Calculated properties

Q: What does RPBE on rescaled rev-vdW-DF2 geometries give for Si-terminated tetragonal MoSi2(112) with F substituted for one first-layer Si atom (F relaxes off the site) (remark: the same calculation in rev-vdW-DF2 missed its lab check on pure metals)?
A: The substitution energy ΔE_sub (F source: HF gas minus 0.5 H2, Si sink: solid Si) is 0.03 eV and the E_seg (vs. equivalent site 4.4 Å deep, negative when this site is preferred) is -3.73 eV.

Task: estimate the rev-vdW-DF2 result for a substitutional phosphorus impurity on a host site 4.5 Å below the stepped (211) face of rhodium (remark: this method missed its lab check on pure metals).
Answer: ΔE for host + PH3(g) → host with P in place of one Rh + 3/2 H2(g) + Rh(s) -0.37 eV

Q: What does rev-vdW-DF2 give for a substitutional tantalum impurity on a host site 0.7 Å below the stepped (321) face of molybdenum (remark: this method missed its lab check on pure metals)?
A: The substitution energy of Ta for Mo relative to bulk Ta and bulk Mo is -0.47 eV and the E_seg (vs. equivalent site 4.0 Å deep, negative when this site is preferred) is 0.03 eV.

Task: estimate the BEEF-vdW on rescaled rev-vdW-DF2 geometries result for substitutional Br at a site 3.6 Å below the Cu(100) surface (remark: the same calculation in rev-vdW-DF2 missed its lab check on pure metals).
Answer: substitution energy ΔE_sub (Br source: HBr gas minus 0.5 H2, Cu sink: solid Cu) 2.25 eV and E_seg (vs. equivalent site 5.4 Å deep, negative when this site is preferred) 0.09 eV

Q: What does BEEF-vdW on rescaled rev-vdW-DF2 geometries give for Ga_Si in PtSi(011) (Si termination, depth 3.1 Å) (axes b < a < c) (remark: the same calculation in rev-vdW-DF2 missed its lab check on pure metals)?
A: The ΔE for host + GaH3(g) → host with Ga in place of one Si + 3/2 H2(g) + Si(s) is -1.55 eV and the E_seg (vs. equivalent site 5.1 Å deep, negative when this site is preferred) is 0.04 eV.

Q: What does RPBE on rescaled rev-vdW-DF2 geometries give for Ni/Si-terminated NiSi(010) with one Ni atom 1.6 Å below the surface replaced by Ti (axes b < a < c) (remark: the same calculation in rev-vdW-DF2 missed its lab check on pure metals; a host atom moved far off its site)?
A: The substitution energy of Ti for Ni relative to solid Ti and ferromagnetic bulk Ni is 0.42 eV and the E_seg (vs. equivalent site 5.0 Å deep, negative when this site is preferred) is -0.89 eV.

Task: estimate the rev-vdW-DF2 result for As substituting for one Ti atom at a depth of 1.0 Å in Si-terminated C54 TiSi2(111) (axes a < b < c, As relaxes off the site) (remark: this method missed its lab check on pure metals; the clean surface is partly reconstructed).
Answer: ΔE for host + AsH3(g) → host with As in place of one Ti + 3/2 H2(g) + Ti(s) 1.20 eV and E_seg (vs. equivalent site 4.7 Å deep, negative when this site is preferred) -2.21 eV

Task: estimate the rev-vdW-DF2 result for Ge_Si in NiSi2(111) (Si termination, depth 3.0 Å) (remark: this method missed its lab check on pure metals).
Answer: substitution energy of Ge for Si relative to bulk Ge and bulk Si 0.45 eV and E_seg (vs. equivalent site 4.6 Å deep, negative when this site is preferred) 0.02 eV